{"formula": "TaPd14Cu", "sg": "P4/mmm, no. 123", "case": "iron-for-palladium substitution (site 3 of 5), 1 in 28", "xc": "r2SCAN", "remark": "doubtful: the average over energy may be far from the value at the Fermi level itself, and can even change the other way", "mean density of states in a window of roughly ±0.4 eV centred on EF [states/eV per atom]": 0.856}
{"formula": "TaW7", "sg": "P-4m2, no. 115", "xc": "vdW-DF-cx", "mean density of states in a window of roughly ±0.4 eV centred on EF [states/eV per atom]": 0.509}
{"formula": "HfZrTi2Si8", "sg": "Pmm2, no. 25", "case": "scandium-for-zirconium substitution, 1 in 4", "xc": "r2SCAN+SOC", "mean density of states in a window of roughly ±0.4 eV centred on EF [states/eV per atom]": 0.233}
{"formula": "Mg8Au3Bi2", "sg": "Cmmm, no. 65", "case": "neutral gold vacancy (12-fold site), 26-atom cell", "xc": "HSE06", "remark": "doubtful", "mean density of states in a window of roughly ±0.4 eV centred on EF [states/eV per atom]": 0.261}